Computed values

SSn₂Te₃ (space group No. 8) was studied in r2SCAN+D3(BJ), where its mean distance between the Sn site and its first-shell neighbors equals 2.444 Å.